DFT results

Pb4SSeTe2 [R-3m], neutral Pb vacancy (next to 3 Se and 3 Te), 32-atom cell, from the pure elements by MACE-MPA-0 (machine-learned potential) → defect formation enthalpy ΔH_f 1.41 eV
W2Mo5C7 [P-6m2] by PBEsol → heat of formation -0.23 eV atom⁻¹
ordered Hf0.5Ti0.5Si2 [F222, #22], neutral Si-site vacancy (V_Si) (14-fold site), 36-atom cell, from the pure elements by PET-OMAD-S (machine-learned potential) → defect formation enthalpy ΔH_f 2.24 eV
Ti3WNi2 [P4/mmm], (110) surface, 8.7 Å film by r2SCAN → WF 4.38 eV
Cu2SnTe3 [Cm, #8], As substitutional on Sn (As_Sn), 1 in 5 by r2SCAN → D(E) averaged from about 0.4 eV below to about 0.4 eV above E_F 0.243 states/eV per atom
Li3BrI2 [Imm2] by r2SCANh → theoretical widest gap in the density of states around E_F 5.465 eV, theoretical E_LUMO − E_HOMO 5.465 eV
In4Al3P4As3 [Cm, #8], S substitutional on As (S_As) (site 2 of 3), 1 in 9 by r2SCAN+SOC (remark: doubtful: it includes the strain energy of another functional's geometry) → substitutional energy 0.24 eV
cadmium germanium diphosphide chalcopyrite, B substitutional on Ge (B_Ge), 1 in 8 by r2SCAN → substitutional energy 1.07 eV
PtTe, (101)-cut slab, about 14 Å thick, with O for the outermost Te by LDA → theoretical E_g 0.00 eV
ordered K1.5Na0.5O [P-3m1, #164] by PBEsol → heat of formation -1.01 eV atom⁻¹
TaFe2Sn [Fm-3m, #225], neutral Fe-site vacancy (V_Fe), 32-atom cell by PBEsol+DMFT (remark: not the ground state) → highest long-lived on-site d-electron moment in the paramagnetic (PM) phase 0.914 μB, maximum equal-time d-shell moment 1.871 μB
SbScO3 [R3m, #160] by r2SCAN+rVV10 → volume 14.6 Å³ per atom
Cs2NiBr5(100) slab [I4mm, #107], 15.0 Å film by HSE06 → ionization potential (IP) 6.79 eV
CaHgSn, (10-10) film, about 8 Å thick, with Au for the outermost Hg by HSE06 → D(E) averaged from about 0.2 eV below to about 0.2 eV above E_F 0.344 states/eV per atom
ordered W0.75Mo0.25S1.5Se0.5 [P-6m2, #187], neutral Se-site vacancy (V_Se), 36-atom cell by r2SCAN+rVV10 → theoretical widest gap in the density of states around E_F 0.271 eV, theoretical E_LUMO − E_HOMO 0.271 eV
TiCuAl6 [P4/mmm, #123], neutral B interstitial defect (B_i), 32-atom cell, from the pure elements by SCAN (remark: doubtful: it includes the strain energy of another functional's geometry) → defect formation enthalpy ΔH_f 0.59 eV
In2Ga4P5As [P3m1, #156], Pb substitutional on Ga (Pb_Ga) (site 2 of 4), 25% Pb by revPBE0 (remark: doubtful) → cell spin magnetic moment 0.500 μB, maximum local spin moment 0.117 μB
Sc6Ge2PTe3 [C2/m], (010) surface, 5.9 Å film by LDA (remark: doubtful: it includes the strain energy of another functional's geometry) → surface energy γ 1.44 J m⁻²
Mg2La3Pt2AuIn [Amm2, #38], neutral Mg-on-In antisite (Mg_In), 36-atom cell, from the pure elements by HSE06 (remark: doubtful: it includes the strain energy of another functional's geometry) → defect formation enthalpy ΔH_f 0.35 eV
MnFe3N4 [I-42m], neutral B interstitial, 32-atom cell, from the pure elements by r2SCAN → defect formation enthalpy ΔH_f 1.24 eV
full-Heusler Co2MnGa(110) slab, 8.0 Å film by PBEsol → total magnetic moment per atom 1.09 μ_B/atom
RuPt [R-3m], neutral Pt vacancy, 32-atom cell, Pt-rich by r2SCAN → defect formation enthalpy ΔH_f 1.31 eV
Sc3Zr [C2/m], Lu substituting for Sc (site 1 of 3), 1 in 24 by r2SCAN → substitutional energy 0.09 eV
K2CdGeSe4 [I-42m] by PBEsol+D3(BJ) → electron band mass 0.48 mₑ